First-principles data

Task: estimate the PET-MAD-S 1.6+D3(BJ) (machine-learned potential) result for CuAu-ordered In0.5Ga0.5Sb (No. 115).
Answer: C44 31.74 GPa, νH 0.280, longitudinal wave speed cL in a polycrystal 3.708 km/s, shear sound speed (polycrystalline) 2.049 km/s and Debye temperature derived from elastic moduli 215.5 K

Q: What does PBE+D3 give for a neutral Cu-on-Lu antisite in LuCu5 (F-43m) (24-atom cell)?
A: The average DOS within approximately ±0.4 eV of the Fermi level is 0.429 states/eV per atom.